First-principles data

We ran r2SCAN on the (10-11) surface of ReB3 (P-6m2) and found that its surface energy σ is 3.06 J m-2.

When a (022̄1) slab of AgTaO₃ (silver tantalate) (R3̄c) is calculated with r2SCAN, the surface energy σ is 1.00 J m-2.

We ran r2SCAN on the (101) surface of Ba4TiTa3O12 (P4/mmm) and found that its surface energy σ is 1.26 J m-2.

When the (021) surface of Cs3NbTe4 (Pnma) is calculated with r2SCAN+rVV10, the surface energy σ is 0.26 J m-2.

When a (3 1 0) slab of CaCu₃Co₄O₁₂ (Im3̄) is calculated with r2SCAN, the surface energy σ is 1.39 J m-2.

We ran r2SCAN on the (10-12) surface of Sc3Ni2AuSnSb2 (P3m1) (no spin) (remark: may be polar) and found that its surface energy σ is 1.50 J m-2.

When a (011̄3) slab of PbSn₂PoTe₂ (P3m1) is calculated with r2SCAN+rVV10, the surface energy σ is 0.36 J m-2.

When the (11-25) surface of Mo2Si3As3SeS3 (P-6) is calculated with r2SCAN+D4 (remark: may be polar), the surface energy σ is 0.93 J m-2.

When the (001) surface of LaAsSe (Pnma) is calculated with r2SCAN+rVV10, the surface energy σ is 0.60 J m-2.

We ran r2SCAN+rVV10 on the (102) surface of Mg2HgZnTe4 (I-4) and found that its surface energy σ is 0.40 J m-2.

We ran r2SCAN on a (2 2 1) slab of La₂SnS₅ (Pbam) and found that its surface energy σ is 0.58 J m-2.

We ran r2SCAN on a (213̄0) slab of Ca₂Cu₉Au (P6̄m2) and found that its surface energy σ is 1.30 J m-2.